With r2SCAN, we obtain for complex of one oxygen vacancy and 2 hydrogen atoms near the a-La2O3/a-SiO2 interface (0.5 Å deep in a-La2O3, measured from interface 1) (remark: one site in one model; a nearby site is lower; a lower state of another sort isn't counted; includes a wider rearrangement of the stack; a lower structure may be missing; binding against interstitial H probably comes from the glass's unlike sites, not an attraction; not checked against measurements) a binding energy relative to 2 separated H interstitials 3.5 Å deep in amorphous SiO2 (positive for binding), with the Fermi level at the a-La2O3 midgap of 1.39 eV.